{"formula": "TiNF", "sg": "F-43m, No. 216", "xc": "PET-MAD-S 1.6+D3(BJ) (machine-learned potential)", "lowest optical phonon at the zone centre (negative if imaginary) [cm⁻¹]": 82.19}
{"formula": "CoYSrO4", "sg": "Cmcm, No. 63", "case": "Amm2 atomic arrangement with 78% mixed pairs", "xc": "PW91", "remark": "doubtful", "spin polarisation near the Fermi level [%]": -54.07, "largest spin moment on one atom [μB]": 0.814}
{"formula": "CrNiBaF7", "sg": "C2, No. 5", "xc": "PBE+U", "net moment [μB/atom]": 0.00}
{"formula": "B2NAs", "sg": "Pm, No. 6", "case": "shear strain of +3% between the [001] and [010] directions", "xc": "DFT-PBEsol", "computed band gap [eV]": 0.00}
{"formula": "Sb2AsPO10", "sg": "C2, No. 5", "case": "uniaxial strain ∥ [001]: -2.25%", "xc": "DFT-PBE", "hole mass (harmonic mean over directions) [m_e]": 2.249, "energy relative to the unstrained cell [meV/atom]": 5.152, "uniaxial stress, positive in tension [GPa]": -5.112}
{"formula": "B2 MgAg", "sg": "Pm-3m", "xc": "DFT (r2SCAN)", "remark": "without LO-TO splitting", "top optical phonon [cm-1]": 207}
{"formula": "GeBiGaTe4", "case": "atomically thin sheet", "xc": "MACE-MPA-0 (machine-learned potential)", "energy of formation [eV/atom]": -0.19}
{"formula": "ScY3Si6N8O6", "sg": "Cm, No. 8", "case": "uniaxial strain ∥ [100]: -1%", "xc": "DFT-PBEsol", "volume [Å³/atom]": 11.4}
{"formula": "ordered Sc0.75In0.25N", "sg": "R-3m, No. 166", "case": "-1% (0001) biaxial strain", "xc": "PET-OMAD-S+D3(BJ) (machine-learned potential)", "volume [Å³/atom]": 11.1}
{"formula": "Fe5Si3", "sg": "P6_3/mcm, No. 193", "xc": "PET-OMat-S (machine-learned potential)", "energy of formation [eV/atom]": -0.38, "experimental value": "formation enthalpy -245 kJ/mol (298 K)"}
{"formula": "GeSc2Te4", "sg": "I-4m2", "xc": "DFT (r2SCAN)", "volume [Å³/atom]": 29.2}
{"formula": "Sn2CdMgPbS5", "sg": "Amm2, No. 38", "xc": "DFT-PBEsol", "remark": "doubtful: it includes the strain energy of another functional's geometry", "energy relative to the I4mm order with 40% unlike pairs [meV/atom]": 1.251}
{"formula": "NbTi2HfN4", "sg": "P2/m, No. 10", "case": "under an applied pressure of 8 GPa", "xc": "PW91", "density of states within about 0.2 eV of the Fermi level [states/eV per atom]": 0.417}
{"formula": "ZrSi2N4", "sg": "R3m", "xc": "rev-vdW-DF2", "remark": "doubtful: it includes the strain energy of another functional's geometry", "energy of formation [eV/atom]": -1.01}
{"formula": "AlNb", "sg": "R-3m, No. 166", "xc": "MACE-MPA-0 (machine-learned potential)", "volume [Å³/atom]": 17.6}
{"formula": "ordered Cd0.2Zn0.8O", "sg": "R3m, No. 160", "xc": "DFT-PBE", "lattice constant a [Å]": 3.326, "lattice constant c [Å]": 41.42, "density [g/cm³]": 5.698, "mean distance to the nearest neighbour [Å]": 2.012}